Computed values

* PbSnTe2(01-18) slab (space group R3m, No. 160), Sn termination above Te, from the bulk band edges: HSE06 ionization potential 4.31 eV